When NaCuSnSe2 (P63mc) is calculated with HSE06, the calculated band gap E_g is 1.1 eV.